DFT results

According to DFT-PBEsol, tetragonal Sr₂HfSnO₆ (I4/m) has a mean electron mass of 0.38 electron masses.
According to PBEsol+D3(BJ), the (11-20) surface of rhombohedral Sb (R-3m) (4.4 Å film) has a density of states within about 0.2 eV of the Fermi level of 0.292 states/eV per atom.
According to DFT-PBE, a 2D sheet of ordered AlSe₀.₅S₀.₅ (remark: doubtful) has a lattice constant b of 19.09 Å.
According to PBE+D3(BJ), a neutral Se-on-S antisite (site 1 of 3) in Pt3TeS3Se2 (Cm) (27-atom cell, from the pure elements) has a defect formation energy of 0.08 eV.
At the DFT-PBEsol level, the (010) surface of Ta2WMo2 (Fmmm) (9.1 Å film) shows a mean distance to the nearest neighbour of 2.706 Å, a distance between the film's outermost nuclei of 6.891 Å and a shortest distance between two atoms of 2.674 Å.
At the DFT-PBE level, the (001) monoclinic zirconium dioxide surface (P2₁/c) (7.8 Å film) shows an electron affinity of 3.21 eV. Experiment gives ZrO2 (phase not stated) an electron affinity of 2.07 eV.
According to rSCAN, tetragonal ordered PbZr₀.₅Ti₀.₅O₃ (I4mm) has a computed widest gap near the Fermi level of 2.535 eV and a computed gap between filled and empty levels of 2.535 eV.
At the DFT-PBE level, the (110) orthorhombic disilicon dinitride oxide surface (Cmc2₁) (18.9 Å film) shows a computed band gap of 3.68 eV.
According to PW91, the (010) orthorhombic TiVO₄ surface (Cmmm) (13.2 Å film) has a density of states within about 0.2 eV of the Fermi level of 0.361 states/eV per atom, a spin polarisation near the Fermi level of 99.99 % and a largest spin moment on one atom of 1.083 μB.
At the LDA (VWN) level, B2 ScAl (Pm-3m) shows a density of states within about 0.4 eV of the Fermi level of 0.525 states/eV per atom.
According to DFT-PBE, the (110) surface of CsRbGeF6 (F-43m) (12.7 Å film) has a mean distance to the nearest neighbour of 2.104 Å, a distance between the film's outermost nuclei of 11.78 Å and a shortest distance between two atoms of 1.819 Å.
According to DFT-PBE, the (111) cubic Co₃Mn surface (Pm3̄m) (3.9 Å film) (remark: doubtful) has a computed band gap of 0.00 eV.
At the DFT-PBEsol level, Al substituting for Si in willemite-II Si3N4 (I-43d) (1 in 12) shows a net spin moment of the cell of 1 μB and a largest spin moment on one atom of 0.061 μB.
At the optB86b-vdW level, Ti3Zr2N5 (C2/m) (remark: doubtful: it includes the strain energy of another functional's geometry) shows an energy of formation of -1.92 eV per atom.
According to DFT-r2SCAN, a neutral missing aluminum atom (site 2 of 5) in monoclinic GaAl₅P₆ (Cm) (36-atom cell) has a mean outward shift of the defect site's first shell of neighbours of 0.009 Å and a largest shift of a host atom of 0.035 Å.
According to DFT (LDA), the (0001) rhombohedral ScInO₃ surface (R3̄) (9.6 Å film) has a computed smallest direct gap of 2.819 eV.